junction between AgNbO₃ and PbTi₀.₅Hf₀.₅O₃ (substrate: PbHf₀.₇₅Ge₀.₂₅O₃(001))
functional: a dielectric-dependent hybrid with spin–orbit coupling
remark: this method failed a lab check: barrier for electrons
conduction band offset E_c(PbTi0.5Hf0.5O3) − E_c(AgNbO3): 1.08 eV

AsPd₆ in P4/mmm, tetragonal
functional: r²SCAN
mean linear thermal expansion coefficient at room temperature within the full quasi-harmonic approximation (r2SCAN): 13.3 ppm/K
degree of cancellation of the positive thermal expansivity contribution by negative-γ phonon modes at room temperature (r2SCAN meta-GGA): 0.00 %

film of cubic HfO₂(110) on rhombohedral CaMgC₂O₆(213̄4), coincidence cell 2
functional: r²SCAN+rVV10 with HSE06 band edges
valence band offset E_v(HfO₂) − E_v(CaMgC₂O₆): 1.61 eV
conduction band offset E_c(HfO₂) − E_c(CaMgC₂O₆): -0.159 eV

cubic TiN(100) on top of monoclinic YTaO₄(010)
functional: r²SCAN+rVV10
remark: this method failed a lab check: work of separation
separation work: 0.705 J/m^2

trigonal Pr₂O₃(0001) on top of cubic Ge(100), coincidence cell 3
functional: r²SCAN+rVV10
minimum distance across the interface d_min: 1.81 Å
interfacial dipole: -1.12 eV

Ruddlesden-Popper Ba₂ZrS₄(001) on top of tetragonal AlGaAs₂(001) [zincblende (100)]
functional: r²SCAN+rVV10
separation work: 0.600 J/m^2
minimum distance across the interface d_min: 2.34 Å
interfacial dipole: -1.96 eV

orthorhombic MoP₂(010) on a rhombohedral BaTiF₆(112̄0) substrate
functional: r²SCAN+rVV10 with HSE06 band edges
remark: this method failed a lab check: a barrier's change between two metals on one substrate
electron injection barrier: 0.943 eV
hole injection barrier: 5.69 eV

tetragonal Zr₃GeO₈(101) on top of orthorhombic ScAlN₂(100) [wurtzite (11-20)], coincidence cell 2
functional: r²SCAN+rVV10
separation work: 2.05 J/m^2
minimum distance across the interface d_min: 1.78 Å
interfacial dipole: -0.268 eV